DFT results

When a substitutional copper impurity at the silicon site (6-fold site) in Ni12Si7Zr2 (space group P-3, no. 147) (1-in-14 replacement) is calculated with PBEsol (remark: doubtful: the average over energy may be far from the value at the Fermi level itself, and can even change the other way), the density of states within about 0.4 eV of the Fermi level is 0.564 states/eV per atom.
We ran optB88-vdW on HfAgZn14 (space group Amm2) and found that its density of states within about 0.4 eV of the Fermi level is 0.292 states/eV per atom.
When a substitutional boron impurity at the carbon site (site 8 of 8) in C4HfNbV2 (space group R3m, no. 160) (12.5% B doping) is calculated with HSE06, the density of states within about 0.4 eV of the Fermi level is 0.297 states/eV per atom.
When BiIrY (space group P31m, no. 157) is calculated with r2SCAN+D3(BJ), the density of states within about 0.4 eV of the Fermi level is 0.437 states/eV per atom.
When a substitutional arsenic impurity at the antimony site in Cu3SbSe4 (space group P-43m, no. 215) (1-in-4 replacement) is calculated with r2SCAN+SOC, the density of states within about 0.4 eV of the Fermi level is 0.414 states/eV per atom.
We ran r2SCAN+SOC on WMoRhAl5 (space group P4/mmm) and found that its density of states within about 0.4 eV of the Fermi level is 0.590 states/eV per atom.
When Ag3Al (space group C2/m, no. 12) is calculated with HSE06, the density of states within about 0.4 eV of the Fermi level is 0.242 states/eV per atom.
When In5MgNi6 (space group C2/m, no. 12) is calculated with HSE06, the density of states within about 0.4 eV of the Fermi level is 0.348 states/eV per atom.
We ran MS-PBEl on a neutral copper interstitial in copper indium telluride (space group R3m, no. 160) (28-atom simulation cell) and found that its density of states within about 0.4 eV of the Fermi level is 0.188 states/eV per atom.
When a neutral hydrogen interstitial in B2SeTi5 (space group I4/mcm, no. 140) (32-atom simulation cell) is calculated with PBEsol, the density of states within about 0.4 eV of the Fermi level is 0.964 states/eV per atom.
We ran HSE06 on a substitutional cobalt impurity at the palladium site in InPd4Sr (space group F-43m, no. 216) (1-in-16 replacement) and found that its density of states within about 0.4 eV of the Fermi level is 0.276 states/eV per atom, its spin polarisation near the Fermi level is -8.50 %, its net spin moment of the cell is 2.195 μB and its largest spin moment on one atom is 2.079 μB.
We ran WC on a substitutional chlorine impurity at the oxygen site in OTi6 (space group C2/m, no. 12) (1-in-4 replacement) and found that its density of states within about 0.4 eV of the Fermi level is 0.953 states/eV per atom.
When a substitutional zinc impurity at the silicon site (site 3 of 3) in Ir3Si5Y2 (space group C2/c, no. 15) (1-in-20 replacement) is calculated with optPBE-vdW, the density of states within about 0.4 eV of the Fermi level is 0.332 states/eV per atom.
We ran r²SCAN on Pt3RhSi4Sr2 (space group P-4m2, no. 115) and found that its density of states within about 0.4 eV of the Fermi level is 0.450 states/eV per atom.
When a substitutional lead impurity at the manganese site in Cu3Au-type MnNi3 (1-in-8 replacement) is calculated with r²SCAN, the density of states within about 0.4 eV of the Fermi level is 0.605 states/eV per atom, the spin polarisation near the Fermi level is -32.68 %, the net spin moment of the cell is 39.57 μB and the largest spin moment on one atom is 3.678 μB.
We ran r²SCAN on a substitutional palladium impurity at the titanium site in InNTi2 MAX phase (1-in-16 replacement) and found that its density of states within about 0.4 eV of the Fermi level is 0.468 states/eV per atom.
When A15 IrTi3 is calculated with LDA, the density of states within about 0.4 eV of the Fermi level is 1.372 states/eV per atom.
When a substitutional phosphorus impurity at the tellurium site (site 1 of 2) in Sc4SiTe3 (space group I4/mmm, no. 139) (1-in-15 replacement) is calculated with MS1, the density of states within about 0.4 eV of the Fermi level is 0.410 states/eV per atom.
We ran MGGAC on a substitutional arsenic impurity at the tellurium site (site 1 of 4) in HfSe2Te4Zr2 (space group P1, no. 1) (1-in-16 replacement) and found that its density of states within about 0.4 eV of the Fermi level is 0.150 states/eV per atom.
We ran HSE12 on Ge2MgPdSr (space group I-4m2, no. 119) and found that its density of states within about 0.4 eV of the Fermi level is 0.263 states/eV per atom.
When a neutral Mg vacancy (next to 3 Rh) in Ba4Mg2RhCu (space group P-6m2) (32-atom cell) is calculated with r2SCAN+rVV10, the density of states within about 0.4 eV of the Fermi level is 0.776 states/eV per atom.
We ran HSE06 on Au8CaPt4 (space group C2/m, no. 12) and found that its density of states within about 0.4 eV of the Fermi level is 0.329 states/eV per atom.
When a substitutional phosphorus impurity at the sulfur site (site 3 of 5) in Hf4NbS10 (space group C2/m, no. 12) (1-in-30 replacement) is calculated with r2SCAN+D3(BJ) (remark: doubtful: the cells may differ in a second way, such as a distortion that only some of them made, so their differences needn't come from the stated change), the density of states within about 0.4 eV of the Fermi level is 0.123 states/eV per atom.
We ran BEEF-vdW on a neutral vacancy on the silver sublattice (site 3 of 3) in Ag3Bi8Ca4 (space group P-4m2, no. 115) (30-atom simulation cell) and found that its density of states within about 0.4 eV of the Fermi level is 0.567 states/eV per atom.
When a neutral vacancy on the selenium sublattice (site 2 of 2) in PS3Se4Y8 (space group R-3m, no. 166) (32-atom simulation cell) is calculated with r²SCAN, the density of states within about 0.4 eV of the Fermi level is 0.373 states/eV per atom.
When a substitutional tellurium impurity at the selenium site (next to 2 Ir and 1 Ni) in IrNiSe4 (space group C2/m, no. 12) (1-in-24 replacement) is calculated with rVV10, the density of states within about 0.4 eV of the Fermi level is 0.522 states/eV per atom.
When Al3La2Pd4Si (space group P-4m2, no. 115) is calculated with r2SCAN+SOC, the density of states within about 0.4 eV of the Fermi level is 0.591 states/eV per atom.
When a substitutional iodine impurity at the tellurium site (next to 3 Cu and 2 Ti) in a sheet of Cu2Te3Ti (16.7% I doping) is calculated with PBEsol, the density of states within about 0.4 eV of the Fermi level is 0.581 states/eV per atom.
We ran PBEsol on a neutral vacancy on the aluminum sublattice (site 1 of 2) in Al3Sc12Ti (space group P4/mmm, no. 123) (32-atom simulation cell) and found that its density of states within about 0.4 eV of the Fermi level is 1.480 states/eV per atom.
When a substitutional gold impurity at the platinum site in L12 InPt3 (space group Pm-3m, no. 221) (1-in-24 replacement) is calculated with r²SCAN, the density of states within about 0.4 eV of the Fermi level is 0.648 states/eV per atom.
We ran HSE06 on a neutral Ag vacancy in ScPtAg (space group P4/nmm) (24-atom cell) and found that its density of states within about 0.4 eV of the Fermi level is 0.449 states/eV per atom.
We ran r2SCAN+SOC on a neutral Ti vacancy (next to 8 Al, 1 Ta and 3 Ti) in Ti5TaAl6 (space group Cmmm) (36-atom cell) and found that its density of states within about 0.4 eV of the Fermi level is 0.743 states/eV per atom.